{"formula": "orthorhombic Si4GeSn3", "sg": "Cmm2", "case": "neutral Sn vacancy (next to 2 Si and 2 Sn), 32-atom host supercell, chemical potentials taken from the elemental phases", "xc": "DFT-PBEsol", "defect formation enthalpy ΔHf [eV]": 1.80}
{"formula": "rhombohedral Sc5N4", "sg": "R-3m", "case": "neutral Sc vacancy (site 3 of 3), in the nitrogen-rich limit, using a cell of 36 atoms", "xc": "DFT-HSE06", "remark": "doubtful: it includes the strain energy of another functional's geometry", "defect formation enthalpy ΔHf [eV]": 1.47}